Computed values

According to PBEsol, Cd6LaSc (space group P4/mmm) has a density of states N(E) averaged over approximately E_F ± 0.2 eV of 0.392 states/eV per atom. At the LDA level, Hf3SSe2Te3 (space group P3m1) shows a density of states N(E) averaged over approximately E_F ± 0.2 eV of 0.222 states/eV per atom.